At the rev-vdW-DF2//r²SCAN+rVV10 level, the reaction Mo(NtBu)2(NMe2)2 → Mo(NtBu)2(NMe2)* + NMe2* (Mo(NtBu)2(NMe2)2 = bis(tert-butylimido)bis(dimethylamido)molybdenum) at a full inhibitor layer of ethanol (bound by EtOH → C2H5O* + ½ H2; 6.7 per nm²), less one molecule per cell, on clean (100) surface of TiN (1.78 nm² cell) (remark: not checked against measurements) shows a transition-state energy relative to the separated reactants of 1.58 eV, a barrier height measured from the adsorbed state of 2.14 eV and an inhibitor-induced shift in transition-state energy (inhibited minus uninhibited surface, each at its best site) of 3.76 eV.

At the rev-vdW-DF2//r²SCAN+rVV10 level, the reaction O-H* + HfCp2Me2 → O-Hf(C5H5)Me2* + CpH (HfCp2Me2 = bis(cyclopentadienyl)dimethylhafnium) on OH-terminated amorphous Al₂O₃ (7.2 OH nm⁻²) (1.11 nm² cell) (remark: r2SCAN+rVV10 missed its lab check on barriers; a lower path may exist; one patch of a glass that a learned potential made; the slab has a lower form) shows a transition-state energy relative to the separated reactants of -0.06 eV.